Task: estimate the PBEsol on r2SCAN geometries result for vacancy-mediated migration of W in nickel monoaluminide [Pm-3m, cubic] (substitutional on the Al site, paired with V_Al) (remark: not checked against measurements).
Answer: binding energy of the solute–vacancy pair (positive values mean binding) 0.36 eV

Task: estimate the RPBE on r2SCAN geometries result for vacancy-mediated migration of Mn in hafnium nitride [Fm-3m, cubic] (substitutional on the N site, paired with V_N) (remark: not checked against measurements).
Answer: binding energy of the solute–vacancy pair (positive values mean binding) 0.09 eV

Task: estimate the RPBE on r2SCAN geometries result for Pd migration by the vacancy mechanism in CuAl2 [I4/mcm] (on Al's site, paired with a vacancy of Al) (remark: not checked against measurements).
Answer: binding energy of the solute–vacancy pair (positive values mean binding) 0.14 eV

Task: estimate the r2SCAN result for Au migration by the vacancy mechanism in Al3Sc [Pm-3m] (on Al's site, paired with a vacancy of Al) (remark: not checked against measurements).
Answer: binding energy of the solute–vacancy pair (positive values mean binding) -0.07 eV

Q: What does optB86b-vdW on r2SCAN geometries give for vacancy-mediated migration of Mo in titanium nitride [Fm-3m, cubic] (substitutional on the Ti site, paired with V_Ti) (remark: not checked against measurements)?
A: The binding energy of the solute–vacancy pair (positive values mean binding) is 0.12 eV.

Task: estimate the optB86b-vdW on r2SCAN geometries result for W migration by the vacancy mechanism in NiSi [Pnma] (on Ni's site, paired with a vacancy of Ni, axes b < a < c) (remark: not checked against measurements).
Answer: binding energy of the solute–vacancy pair (positive values mean binding) 0.07 eV

Task: estimate the optB86b-vdW on r2SCAN geometries result for Zn migration by the vacancy mechanism in RuAl [Pm-3m] (on Al's site, paired with a vacancy of Al) (remark: not checked against measurements; a structure wasn't relaxed in its final electronic state; the vacancy wasn't relaxed in its final electronic state).
Answer: binding energy of the solute–vacancy pair (positive values mean binding) 0.22 eV

Task: estimate the RPBE on r2SCAN geometries result for Mo migration by the vacancy mechanism in Zr [P63/mmc] (on Zr's site, paired with a vacancy of Zr) (remark: not checked against measurements).
Answer: binding energy of the solute–vacancy pair (positive values mean binding) 0.16 eV

Task: estimate the PBEsol on r2SCAN geometries result for vacancy-mediated migration of Al in molybdenum monocarbide [P-6m2, hexagonal] (substitutional on the Mo site, paired with V_Mo) (remark: not checked against measurements).
Answer: binding energy of the solute–vacancy pair (positive values mean binding) 0.42 eV

Task: estimate the optB86b-vdW on r2SCAN geometries result for vacancy-mediated migration of Pd in titanium disilicide [Fddd, orthorhombic] (substitutional on the Si site, paired with V_Si, lattice parameters a < b < c) (remark: not checked against measurements).
Answer: binding energy of the solute–vacancy pair (positive values mean binding) 0.70 eV

Q: What does PBEsol on r2SCAN geometries give for vacancy-mediated migration of W in tantalum carbide [Fm-3m, cubic] (substitutional on the Ta site, paired with V_Ta) (remark: not checked against measurements)?
A: The binding energy of the solute–vacancy pair (positive values mean binding) is 0.13 eV.

Q: What does PBEsol on r2SCAN geometries give for Co migration by the vacancy mechanism in TaSi2 [P6222] (on Si's site, paired with a vacancy of Si) (remark: not checked against measurements)?
A: The binding energy of the solute–vacancy pair (positive values mean binding) is -0.06 eV.

Q: What does r2SCAN give for vacancy-mediated migration of Ag in cobalt disilicide [Fm-3m, cubic] (substitutional on the Co site, paired with V_Co) (remark: not checked against measurements)?
A: The binding energy of the solute–vacancy pair (positive values mean binding) is -0.02 eV.

Task: estimate the PBEsol on r2SCAN geometries result for Li migration by the vacancy mechanism in MoSi2 [I4/mmm] (on Si's site, paired with a vacancy of Si) (remark: not checked against measurements; may not be converged with the cell's size).
Answer: binding energy of the solute–vacancy pair (positive values mean binding) -0.59 eV

Q: What does RPBE on r2SCAN geometries give for vacancy-mediated migration of Cu in zirconium nitride [Fm-3m, cubic] (substitutional on the Zr site, paired with V_Zr) (remark: not checked against measurements)?
A: The binding energy of the solute–vacancy pair (positive values mean binding) is 0.25 eV.

Task: estimate the RPBE on r2SCAN geometries result for vacancy-mediated migration of Co in ditantalum nitride [P-31m, trigonal] (substitutional on the Ta site, paired with V_Ta) (remark: not checked against measurements).
Answer: binding energy of the solute–vacancy pair (positive values mean binding) 0.42 eV

Task: estimate the r2SCAN result for Mo migration by the vacancy mechanism in Ti2CN [I41/amd] (an ordered alloy, on Ti's site, paired with a vacancy of Ti) (remark: not checked against measurements).
Answer: binding energy of the solute–vacancy pair (positive values mean binding) 0.35 eV

Q: What does RPBE on r2SCAN geometries give for Ru migration by the vacancy mechanism in NbB2 [P6/mmm] (on Nb's site, paired with a vacancy of Nb) (remark: not checked against measurements)?
A: The binding energy of the solute–vacancy pair (positive values mean binding) is -0.01 eV.

Q: What does optB86b-vdW on r2SCAN geometries give for vacancy-mediated migration of Al in zirconium diboride [P6/mmm, hexagonal] (substitutional on the Zr site, paired with V_Zr) (remark: not checked against measurements; may not be converged with the cell's size)?
A: The binding energy of the solute–vacancy pair (positive values mean binding) is 0.04 eV.